Computed values

We ran r2SCAN+U on triclinic Co7O8 (cobalt oxide) (space group P1) and found that its calculated density is 4.77 g/cc, its formation energy with respect to competing phases is 142 meV per atom and its density of states at the Fermi energy is 0.15 per eV per atom.
When Tl2AlTa2VO10 (space group Pna21) is calculated with DFT-r2SCAN, the calculated density is 6.66 g/cc, the formation energy with respect to competing phases is 44 meV per atom and the atomisation energy per atom is 6.15 eV/atom.
When trigonal MgZn2O3 (magnesium zinc oxide) (space group P3m1) is calculated with DFT-r2SCAN, the calculated density is 4.76 g/cc, the formation energy with respect to competing phases is 50 meV per atom and the atomisation energy per atom is 4.23 eV/atom.
In experiments on TaC (Fm-3m), the density is 14.48 g/cm³ (theoretical (fully dense)). In experiments on TaC (NaCl type, Fm-3m), the cohesive energy is 8.46 eV per atom. We ran DFT-r2SCAN on TaC (space group R-3m) and found that its calculated density is 14.44 g/cc, its formation energy with respect to competing phases is 9 meV per atom, its atomisation energy per atom is 8.46 eV/atom and its density of states at the Fermi energy is 0.26 per eV per atom.
When rhombohedral PtTe4 (platinum telluride) (space group R-3m) is calculated with r2SCAN+rVV10, the calculated density is 8.76 g/cc, the formation energy with respect to competing phases is 142 meV per atom, the atomisation energy per atom is 3.34 eV/atom and the density of states at the Fermi energy is 0.62 per eV per atom.
When trigonal BiTiSbO6 (space group P312) is calculated with r2SCAN+rVV10, the calculated density is 6.77 g/cc, the formation energy with respect to competing phases is 36 meV per atom and the atomisation energy per atom is 5.19 eV/atom.
We ran DFT-r2SCAN on Cd2SeS (space group I-42d) and found that its calculated density is 5.16 g/cc, its formation energy with respect to competing phases is 4 meV per atom and its atomisation energy per atom is 2.69 eV/atom.
When CrTiTaO6 (space group P42nm) is calculated with r2SCAN+U, the calculated density is 6.48 g/cc and the formation energy with respect to competing phases is -1 meV per atom.
We ran DFT-r2SCAN on cubic intermetallic LiMg (space group Fd-3m) and found that its calculated density is 1.23 g/cc, its formation energy with respect to competing phases is 21 meV per atom, its atomisation energy per atom is 1.68 eV/atom and its density of states at the Fermi energy is 0.39 per eV per atom.
We ran r2SCAN+rVV10 on tetragonal Hg4ZnAs2Br4 (space group I-4) and found that its calculated density is 6.16 g/cc, its formation energy with respect to competing phases is 13 meV per atom and its atomisation energy per atom is 1.98 eV/atom.
We ran DFT-r2SCAN on rhombohedral Cs6Sn43H6 (cesium tin hydride) (space group R32) and found that its calculated density is 5.27 g/cc, its formation energy with respect to competing phases is 47 meV per atom and its atomisation energy per atom is 2.97 eV/atom.
We ran DFT-r2SCAN on rhombohedral Sc2B2N (space group R-3m) and found that its calculated density is 3.94 g/cc, its formation energy with respect to competing phases is 45 meV per atom, its atomisation energy per atom is 6.41 eV/atom and its density of states at the Fermi energy is 0.24 per eV per atom.
When Ba3Mn2O8 (R-3m) is measured, the density is 5.25 g/cm³. We ran r2SCAN+U on Ba3Mn2O8 (space group R-3m) and found that its calculated density is 5.33 g/cc.
When YSiF (space group P4/nmm) is calculated with DFT-r2SCAN, the calculated density is 4.22 g/cc, the formation energy with respect to competing phases is 313 meV per atom, the atomisation energy per atom is 5.32 eV/atom and the density of states at the Fermi energy is 0.43 per eV per atom.
When tetragonal La3Ga2AlCr2O12 (space group I4_1/acd) is calculated with DFT-r2SCAN, the calculated density is 5.82 g/cc, the formation energy with respect to competing phases is 32 meV per atom and the atomisation energy per atom is 6.09 eV/atom.
When tetragonal Ga4Bi3Sb (gallium bismuth antimonide) (space group I-42m) is calculated with DFT-r2SCAN, the calculated density is 6.84 g/cc, the formation energy with respect to competing phases is 3 meV per atom, the atomisation energy per atom is 2.67 eV/atom and the density of states at the Fermi energy is 0.02 per eV per atom.
When monoclinic NaGaSe2 (sodium gallium selenide) (space group C2/c) (non-spin-polarized) is calculated with DFT-r2SCAN, the calculated density is 4.14 g/cc and the atomisation energy per atom is 3.25 eV/atom.
We ran r2SCAN+U on cubic CaFe3Ti4O12 (calcium iron titanium oxide) (space group Im-3) and found that its calculated density is 4.69 g/cc and its formation energy with respect to competing phases is 29 meV per atom.
When monoclinic ordered W0.5Mo0.5O3 (space group P2_1/c) is calculated with r2SCAN+U, the calculated density is 5.82 g/cc and the formation energy with respect to competing phases is 4 meV per atom.
We ran DFT-r2SCAN on cubic intermetallic Mg3HfNi8Ga4 (space group Pm-3m) and found that its calculated density is 8.07 g/cc, its formation energy with respect to competing phases is 54 meV per atom, its atomisation energy per atom is 4.11 eV/atom and its density of states at the Fermi energy is 0.55 per eV per atom.
We ran r2SCAN+rVV10 on trigonal KGa3SnP4 (potassium gallium tin phosphide) (space group P3m1) and found that its calculated density is 3.98 g/cc, its formation energy with respect to competing phases is 28 meV per atom and its atomisation energy per atom is 3.54 eV/atom.
We ran DFT-r2SCAN on hexagonal Li6BeO4 (lithium beryllium oxide) (space group P6_3mc) and found that its calculated density is 2.28 g/cc, its formation energy with respect to competing phases is 15 meV per atom and its atomisation energy per atom is 4.39 eV/atom.
When monoclinic CaPb2BiAuS5 (space group Cm) is calculated with rev-vdW-DF2, the calculated density is 6.69 g/cc and the formation energy with respect to competing phases is 47 meV per atom.
We ran DFT-r2SCAN on tetragonal Ba3BO4F (space group I4/mcm) and found that its calculated density is 6.13 g/cc, its formation energy with respect to competing phases is 115 meV per atom and its atomisation energy per atom is 5.76 eV/atom.